Simulation summary

According to r2SCAN, La2Mo5O2N7 (P4/mmm) has a density ρ of 7.59 g/cm³, a cohesive energy (E_coh) of 5.94 eV per atom and a total DOS at the Fermi energy of 0.16 per eV per atom.

According to r2SCAN, orthorhombic BaCu2SiP3 (Ama2) (spin-restricted) has a density ρ of 4.70 g/cm³, a cohesive energy (E_coh) of 4.08 eV per atom and a total DOS at the Fermi energy of 0.25 per eV per atom.

According to PBE, tetragonal BaZnSbF (P4/nmm) has a density ρ of 5.77 g/cm³, an energy relative to competing phases of -7 meV atom⁻¹, a cohesive energy (E_coh) of 3.52 eV per atom and a total DOS at the Fermi energy of 0.098 per eV per atom.

According to r²SCAN+rVV10, tetragonal Li3Mn2AsTe2 (P4/nmm) has a density ρ of 4.31 g/cm³, an energy relative to competing phases of 30 meV atom⁻¹ and a cohesive energy (E_coh) of 3.31 eV per atom.